Computed values

We ran DFT-LDA on PbGeO$_{4}$ (Pmn2$_{1}$, no. 31) and found that its cell parameter a is 3.123 angstrom, its b-axis lattice constant is 9.566 angstrom and its unit-cell parameter c is 4.582 angstrom.

We ran r²SCAN on ordered Ga$_{0.4}$In$_{0.6}$As (Cm, no. 8) and found that its cell parameter a is 7.269 angstrom, its b-axis lattice constant is 4.198 angstrom and its unit-cell parameter c is 17.34 angstrom.

When Nb (Im-3m) is measured, a = 3.29 Å (bcc, 298 K) and the density is 8.6 g/cm³ (fibre). When Nb (niobium metal) (Im-3m, no. 229) is calculated with GGA-PBEsol, the cell parameter a is 3.267 angstrom, the theoretical density is 8.850 g/cm³, the mean nearest-neighbour distance is 2.829 angstrom and the minimum nearest-neighbour distance is 2.829 angstrom.

When Hg on the In site (Hg_In) in indium gallium aluminum nitride (InGaAl3N5) (R3m) (1 in 4) is calculated with GGA-PBE, the cell parameter a is 3.204 angstrom, the unit-cell parameter c is 40.13 angstrom, the average distance from the impurity site to the 4 nearest atoms is 2.233 angstrom and the relative change in volume per atom is 0.118 %.

We ran GGA-PBEsol on a (110) film of RuNiSi2 (about 8 Å thick) and found that its cell parameter a is 4.113 angstrom, its b-axis lattice constant is 5.511 angstrom, its mean nearest-neighbour distance is 2.411 angstrom and its separation of the outermost nuclei along the surface normal is 6.285 angstrom.

We ran GGA-PBE on a sheet of InGaTe2 and found that its cell parameter a is 7.348 angstrom and its separation of the outermost nuclei along the surface normal is 5.311 angstrom.

When TiWCP (R3m, no. 160) is calculated with GGA-PBEsol, the cell parameter a is 3.133 angstrom, the unit-cell parameter c is 17.57 angstrom, the theoretical density is 9.160 g/cm³, the mean nearest-neighbour distance is 2.214 angstrom and the minimum nearest-neighbour distance is 2.096 angstrom.

We ran GGA-PBEsol on a substitutional Ge impurity at the Ga site (site 1 of 2) in ordered Ga$_{0.75}$Al$_{0.25}$As (P-4m2, no. 115) (+1% (001) epitaxial strain, dopant fraction 1/12) and found that its cell parameter a is 4.066 angstrom, its average distance from the impurity site to the 4 nearest atoms is 2.509 angstrom and its relative change in volume per atom is 0.395 %.

When ordered ZnS$_{0.4}$Te$_{0.6}$ (Cm, no. 8) is calculated with GGA-PBEsol, the cell parameter a is 7.098 angstrom, the b-axis lattice constant is 4.098 angstrom and the unit-cell parameter c is 16.89 angstrom.

We ran DFT-LDA on a substitutional Mo impurity at the Ta site in Li$_{2}$TaNbO$_{6}$ (R3, no. 146) (1 of 4 replaced) and found that its cell parameter a is 5.076 angstrom, its unit-cell parameter c is 13.65 angstrom, its average distance from the impurity site to the 6 nearest atoms is 1.934 angstrom and its relative change in volume per atom is -0.329 %.

We ran DFT-LDA on ordered RuGe$_{0.25}$Si$_{0.75}$ (R3, no. 146) and found that its cell parameter a is 6.630 angstrom and its unit-cell parameter c is 8.217 angstrom.

We ran GGA-PBEsol on a substitutional P impurity at the Sb site in indium(III) antimonide-I (1 of 16 replaced) and found that its cell parameter a is 6.480 angstrom, its average distance from the impurity site to the 4 nearest atoms is 2.597 angstrom and its relative change in volume per atom is -1.914 %.